crystal & space group & system & method & remark & Hall carrier concentration n_H at 295 K (from the magnitude of the mean R_H) [×10²² cm⁻³] & Hall-effect mobility at 295 K per nm of carrier mean free path [cm²/Vs] \\
\hline
Sc2RuIn & No. 123 & r2SCAN-relaxed structure & LAK + Boltzmann transport with a constant mean free path & the same calculation in r2SCAN missed its lab check & 1.25 & 2.67 \\
Lu2Ni2In & No. 127 & r2SCAN-relaxed structure & LAK + Boltzmann transport with a constant mean free path & the same calculation in r2SCAN missed its lab check & 11.0 & 0.351 \\
Mg5In2 & No. 72 & after r2SCAN structural relaxation, unit cell with c < a < b & HSE06 + Boltzmann transport with a constant mean free path & the same calculation in r2SCAN missed its lab check & 7.90 & 0.496 \\
YZnGa & No. 194 & r2SCAN-relaxed structure & HSE06 + Boltzmann transport with a constant mean free path & the same calculation in r2SCAN missed its lab check & 14.4 & 0.203 \\
HfRuSi & No. 46 & after r2SCAN structural relaxation, unit cell with c < a < b & PBEsol + Boltzmann transport with a constant mean free path & the same calculation in r2SCAN missed its lab check; so anisotropic that a polycrystal's value can lie far from the mean & 1.09 & 1.99 \\
BaCu2As2 & No. 139 & r2SCAN-relaxed structure & LAK + Boltzmann transport with a constant mean free path & the same calculation in r2SCAN missed its lab check & 5.38 & 0.751 \\
Zr2Ga & I4/mcm & r2SCAN structure & r2SCAN + Boltzmann transport with a constant mean free path & this method missed its lab check & 3.67 & 1.39 \\
SrCd & No. 221 & r2SCAN-relaxed structure & HSE06 + Boltzmann transport with a constant mean free path & the same calculation in r2SCAN missed its lab check & 7.96 & 0.572 \\